Simulation summary

With DFT-PBEsol, we obtain for MnNi2Si [Pm-3m] (remark: not the ground state; doubtful) a net magnetic moment of 0.98 μB per atom.